First-principles data

Within HSE06, the (Mg_Al–Vac_N) defect complex in AlN (charge -1, spin 1/2, about Cs symmetry, nucleus: Al with 3 N at 1.90 Å, with the most spin) (remark: the isotropic part lacks core polarization) is found to have a ²⁷Al isotropic hyperfine coupling constant of 413 MHz and a ²⁷Al dipolar hyperfine coupling b (A_∥ = a_iso + 2b) of 26.7 MHz.